Computed values

| formula | space group | system | theory | remark | result |
|---|---|---|---|---|---|
| orthorhombic Pb3SeO4I2 | Amm2 | - | SevenNet-0 (machine-learned potential) | - | bulk modulus B0 25 GPa |
| rhombohedral ordered In0.4Ga0.2Al0.4As | R3m | - | PET-MAD-S 1.6 (machine-learned potential) | - | polycrystalline shear modulus in the Voigt-Reuss-Hill approximation 32.71 GPa; VRH-averaged elastic modulus E 83.32 GPa; second-order elastic constant C11 109.4 GPa; second-order elastic constant C12 39.36 GPa; second-order elastic constant C13 32.98 GPa; second-order elastic constant C33 123.2 GPa |
| tetragonal ordered NbNiSi0.25Ge0.75 | I4mm | +1.5% [110] uniaxial strain | PBEsol | - | average volume per atom 13.9 Å³/atom |
| hexagonal TlYSSe | P-6m2 | -2.4% [0001] uniaxial strain | LC-ωPBE | - | theoretical electronic band gap 5.92 eV |
| monoclinic ordered Si0.5Ge0.125Sn0.375 | Cm | -2% [100] uniaxial strain | PBEsol | - | DOS within ~0.2 eV of EF 0.044 states/eV per atom; elastic strain energy 3.380 meV/atom; uniaxial stress (+ tensile, − compressive) -2.129 GPa |
| orthorhombic Li2KF3 | Immm | - | LDA | - | average volume per atom 10.6 Å³/atom |
| TiFe2Ga | Fm-3m | - | r2SCAN | doubtful | magnetization M 0.92 Bohr magnetons per atom |
| tetragonal Cs2Ca2AsBi | P4mm | - | mBEEF | - | conduction-band effective mass 0.22 m_0 |
| tetragonal ZnIr3 | P4/mmm | - | PBEsol | - | lowest optical phonon frequency at Γ (imaginary shown as negative) 105.2 cm^-1; phonon-limited basal-plane resistivity at 300 K 6.808 μΩ-cm; c-axis ρe-ph at 300 K 9.792 μΩ-cm; total EPC strength λ 0.294; 300 K electron mean free path 9.696 nm |
| tetragonal Ag3PtSc4 | P4/mmm | - | HSE06 | without LO-TO splitting | ω_max(Γ) 263 cm^-1 |
| monoclinic Zn5BeSSe5 | Pm | external pressure of 1 GPa | r2SCAN | - | maximum first-shell bond length around beryllium 2.328 angstrom; volumetric strain -1.394 % |
| LiO8 | Cm | at 3 GPa | r2SCAN | - | average volume per atom 9.6 Å³/atom |